First-principles data

4H-SiC, complex formed by a Ti-for-Si substitution and a P-for-C substitution (Ti_Si–P_C), on the quasi-cubic site of C and the quasi-cubic site of Si, net spin 0 μB at charge +1 and 1 μB at charge 0; HISS + one-dimensional multiphonon theory with HSE06 coupling (remark: from an extrapolated curve; depends on where the coupling is taken; such values missed their lab check badly, and real capture can be far faster); direct multiphonon electron capture cross-section at 300 K, charge state +1 4.6e-16 cm²
diamond cubic Si (No. 227), complex formed by a substitutional Bi dopant and a substitutional Bi dopant (Bi_Si–Bi_Si), net spin 0 μB at charge +2 and 1 μB at charge +1; HSE06 + one-dimensional multiphonon theory (remark: one charge is never the lowest (negative U); the pair isn't bound at some charges; depends on the cell's size; from an extrapolated curve; other routes probably dominate; such values missed their lab check badly, and real capture can be far faster); direct multiphonon electron capture cross-section at 300 K, charge state +2 1.4e-23 cm²; direct multiphonon electron capture cross-section at 150 K, charge state +2 2.4e-24 cm²; direct multiphonon electron capture cross-section at 450 K, charge state +2 7e-23 cm²; electron capture coefficient Cn at 300 K by direct multiphonon capture, initial charge state +2 3e-16 cm³/s; thermal activation energy of σn near 300 K, electron capture at q = +2 0.08 eV
alpha-quartz SiO2, complex formed by a vacancy on the O sublattice and a C-for-Si substitution (V_O–C_Si), net spin 1 μB at charge +1 and 0 μB at charge 0, in a metastable form at charge 0; r2SCAN + one-dimensional multiphonon theory with HSE06 coupling (remark: one charge is never the lowest (negative U); one vibration describes it poorly; from an extrapolated curve; other routes probably dominate; such values missed their lab check badly, and real capture can be far faster); direct MPE hole capture cross section at 300 K (initial charge 0) 6.3e-16 cm²
Ge-I, complex formed by a substitutional Sn dopant and a substitutional N dopant (Sn_Ge–N_Ge), net spin 0 μB at charge +1 and 1 μB at charge 0; DD-r2SCAN + one-dimensional multiphonon theory with HSE06 coupling (remark: depends on the cell's size; other routes probably dominate; such values missed their lab check badly, and real capture can be far faster); direct MPE hole capture cross section at 300 K (initial charge 0) 1.1e-23 cm²
wurtzite GaN (No. 186), complex formed by a Zn-for-Ga substitution and a Li-for-Ga substitution (Zn_Ga–Li_Ga), net spin 1 μB at charge -2 and 0 μB at charge -3; DD-r2SCAN + one-dimensional multiphonon theory with HSE06 coupling (remark: the pair isn't bound at some charges; from an extrapolated curve; other routes probably dominate; such values missed their lab check badly, and real capture can be far faster); direct MPE hole capture cross section at 300 K (initial charge -3) 1.4e-21 cm²
cubic Y2O3 (Ia-3), Co on Y's site, on the Y site with 6 O neighbours at a mean 2.28 Å, net spin 3 μB at charge +1 and 4 μB at charge 0, in a metastable form at charge +1; HSE06 + one-dimensional multiphonon theory (remark: the same atoms are lower as another defect; the host also self-traps holes; near or past the s-wave limit, so it only shows fast capture; such values missed their lab check badly, and real capture can be far faster); direct MPE hole capture cross section at 300 K (initial charge 0) 1.3e-14 cm²; direct MPE hole capture cross section at 150 K (initial charge 0) 2e-14 cm²; direct MPE hole capture cross section at 450 K (initial charge 0) 1e-14 cm²; hole trapping coefficient at 300 K via direct multiphonon emission, trap charge state 0 prior to capture 9.2e-08 cm³/s; thermal activation energy of σp near 300 K, hole capture by the defect in charge state 0 -0.02 eV
zinc-blende CdTe (F-43m), Ge on Cd's site, net spin 1 μB at charge +1 and 0 μB at charge 0; DD-r2SCAN + one-dimensional multiphonon theory with HSE06 coupling (remark: other routes probably dominate; depends on where the coupling is taken; such values missed their lab check badly, and real capture can be far faster); direct MPE hole capture cross section at 300 K (initial charge 0) 1.3e-22 cm²
HfZrO4 (Pc), interstitial O, net spin 1 μB at charge -1 and 0 μB at charge -2; HSE06 + one-dimensional multiphonon theory (remark: one charge is never the lowest (negative U); the host also self-traps holes; from an extrapolated curve; near or past the s-wave limit, so it only shows fast capture; depends on where the coupling is taken; such values missed their lab check badly, and real capture can be far faster); direct MPE hole capture cross section at 300 K (initial charge -2) 7.3e-14 cm²; direct MPE hole capture cross section at 150 K (initial charge -2) 1.3e-13 cm²; direct MPE hole capture cross section at 450 K (initial charge -2) 5.1e-14 cm²; hole trapping coefficient at 300 K via direct multiphonon emission, trap charge state -2 prior to capture 5.4e-07 cm³/s; thermal activation energy of σp near 300 K, hole capture by the defect in charge state -2 -0.02 eV
hexagonal BN, O-for-N substitution (O_N), net spin 0 μB at charge +1 and 1 μB at charge 0; HISS + one-dimensional multiphonon theory with HSE06 coupling (remark: the carrier changes its orbital on the way; from an extrapolated curve; near or past the s-wave limit, so it only shows fast capture; such values missed their lab check badly, and real capture can be far faster); direct multiphonon electron capture cross-section at 300 K, charge state +1 7.8e-13 cm²
rutile SnO2 (No. 136), Bi-for-Sn substitution (Bi_Sn), net spin 0 μB at charge +1 and 1 μB at charge 0; HISS + one-dimensional multiphonon theory with HSE06 coupling (remark: from an extrapolated curve; near or past the s-wave limit, so it only shows fast capture; such values missed their lab check badly, and real capture can be far faster); direct multiphonon electron capture cross-section at 300 K, charge state +1 2.2e-12 cm²
beta-Si3N4 (No. 176), complex formed by a P-for-Si substitution and a Ge-for-Si substitution (P_Si–Ge_Si), net spin 0 μB at charge +1 and 1 μB at charge 0; HSE06 + one-dimensional multiphonon theory (remark: one charge is never the lowest (negative U); from an extrapolated curve; near or past the s-wave limit, so it only shows fast capture; such values missed their lab check badly, and real capture can be far faster); direct multiphonon electron capture cross-section at 300 K, charge state +1 1.9e-12 cm²; direct multiphonon electron capture cross-section at 150 K, charge state +1 3.8e-12 cm²; direct multiphonon electron capture cross-section at 450 K, charge state +1 1.3e-12 cm²; electron capture coefficient Cn at 300 K by direct multiphonon capture, initial charge state +1 2.7e-05 cm³/s; thermal activation energy of σn near 300 K, electron capture at q = +1 -0.03 eV
Si2N2O (No. 36), F-for-O substitution (F_O), net spin 1 μB at charge 0 and 0 μB at charge -1, in a metastable form at charge 0; DD-r2SCAN + one-dimensional multiphonon theory with HSE06 coupling (remark: one charge is never the lowest (negative U); it has rearranged away from the named sites; one vibration describes it poorly; from an extrapolated curve; other routes probably dominate; such values missed their lab check badly, and real capture can be far faster); direct MPE hole capture cross section at 300 K (initial charge -1) 3.1e-18 cm²
cubic InP (No. 216), P self-interstitial (P_i), net spin 1 μB at charge 0 and 0 μB at charge -1; r2SCAN + one-dimensional multiphonon theory with HSE06 coupling (remark: one charge would lose its carrier to a band; such values missed their lab check badly, and real capture can be far faster); direct multiphonon electron capture cross-section at 300 K, charge state 0 4.6e-18 cm²
monoclinic ZrO2 (No. 14), interstitial N (N_i), net spin 1 μB at charge +4 and 0 μB at charge +3, in a metastable form at charge +4; HISS + one-dimensional multiphonon theory with HSE06 coupling (remark: one charge is never the lowest (negative U); the host also self-traps holes; the repulsion is overstated; such values missed their lab check badly, and real capture can be far faster); direct MPE hole capture cross section at 300 K (initial charge +3) 2.5e-22 cm²
zinc-blende GaAs (No. 216), complex formed by a vacancy on the As sublattice and a Sn-for-Ga substitution (V_As–Sn_Ga), net spin 0 μB at charge +2 and 1 μB at charge +1; HSE06 + one-dimensional multiphonon theory (remark: one charge is never the lowest (negative U); the carrier changes its orbital on the way; such values missed their lab check badly, and real capture can be far faster); direct MPE hole capture cross section at 300 K (initial charge +1) 5.4e-19 cm²; direct MPE hole capture cross section at 150 K (initial charge +1) 7e-21 cm²; direct MPE hole capture cross section at 450 K (initial charge +1) 5.7e-18 cm²; hole trapping coefficient at 300 K via direct multiphonon emission, trap charge state +1 prior to capture 8.3e-12 cm³/s; thermal activation energy of σp near 300 K, hole capture by the defect in charge state +1 0.16 eV
alpha-Al2O3 (R-3c), vacancy of O next to a vacancy of O, net spin 0 μB at charge 0 and 1 μB at charge -1; r2SCAN + one-dimensional multiphonon theory with HSE06 coupling (remark: such values missed their lab check badly, and real capture can be far faster); direct multiphonon electron capture cross-section at 300 K, charge state 0 6.2e-14 cm²
m-HfO2, complex formed by a vacancy on the O sublattice and a Si-for-Hf substitution (V_O–Si_Hf), on the O site with 3 Hf neighbours at a mean 2.08 Å, net spin 1 μB at charge -1 and 0 μB at charge -2; r2SCAN + one-dimensional multiphonon theory with HSE06 coupling (remark: such values missed their lab check badly, and real capture can be far faster); direct multiphonon electron capture cross-section at 300 K, charge state -1 4.4e-19 cm²
InGaZnO4 (No. 10), complex formed by a Sn-for-In substitution and a N-for-O substitution (Sn_In–N_O), with its cations ordered, on the In site with 6 O neighbours at a mean 2.19 Å and the O site with 1 Ga + 3 In neighbours at a mean 2.15 Å, net spin 1 μB at charge +1 and 0 μB at charge 0; r2SCAN + one-dimensional multiphonon theory with HSE06 coupling (remark: the pair isn't bound at some charges; other routes probably dominate; such values missed their lab check badly, and real capture can be far faster); direct multiphonon electron capture cross-section at 300 K, charge state +1 2.8e-19 cm²
HfSiO4 (No. 141), Sb-for-Hf substitution (Sb_Hf), net spin 1 μB at charge 0 and 0 μB at charge -1; r2SCAN + one-dimensional multiphonon theory with HSE06 coupling (remark: one charge is never the lowest (negative U); other routes probably dominate; such values missed their lab check badly, and real capture can be far faster); direct MPE hole capture cross section at 300 K (initial charge -1) 4.8e-22 cm²
wurtzite AlN (P63mc), Re on Al's site, net spin 4 μB at charge 0 and 5 μB at charge -1, in a metastable form at charge 0; HISS + one-dimensional multiphonon theory with HSE06 coupling (remark: such values missed their lab check badly, and real capture can be far faster); direct multiphonon electron capture cross-section at 300 K, charge state 0 4.9e-18 cm²
MgO (Fm-3m), Pt on Mg's site, net spin 1 μB at charge -1 and 0 μB at charge -2; HISS + one-dimensional multiphonon theory with HSE06 coupling (remark: the carrier changes its orbital on the way; one vibration describes it poorly; such values missed their lab check badly, and real capture can be far faster); direct multiphonon electron capture cross-section at 300 K, charge state -1 7.7e-22 cm²
bixbyite In2O3 (No. 206), Cd-for-In substitution (Cd_In), on the In site with 6 O neighbours at a mean 2.19 Å, net spin 2 μB at charge +1 and 1 μB at charge 0; r2SCAN + one-dimensional multiphonon theory with HSE06 coupling (remark: the same atoms are lower as another defect; from an extrapolated curve; other routes probably dominate; such values missed their lab check badly, and real capture can be far faster); direct multiphonon electron capture cross-section at 300 K, charge state +1 3.4e-23 cm²
argutite (GeO2), Hg-for-Ge substitution (Hg_Ge), net spin 2 μB at charge 0 and 1 μB at charge -1; HISS + one-dimensional multiphonon theory with HSE06 coupling (remark: from an extrapolated curve; such values missed their lab check badly, and real capture can be far faster); direct multiphonon electron capture cross-section at 300 K, charge state 0 3.9e-24 cm²
cuprite (Cu2O), interstitial H (H_i), net spin 1 μB at charge 0 and 0 μB at charge -1, in a metastable form at charge 0; HSE06 + one-dimensional multiphonon theory (remark: one vibration describes it poorly; from an extrapolated curve; other routes probably dominate; such values missed their lab check badly, and real capture can be far faster); direct MPE hole capture cross section at 300 K (initial charge -1) 1.1e-20 cm²; direct MPE hole capture cross section at 150 K (initial charge -1) 6.1e-21 cm²; direct MPE hole capture cross section at 450 K (initial charge -1) 2.9e-20 cm²; hole trapping coefficient at 300 K via direct multiphonon emission, trap charge state -1 prior to capture 9.3e-14 cm³/s; thermal activation energy of σp near 300 K, hole capture by the defect in charge state -1 0.05 eV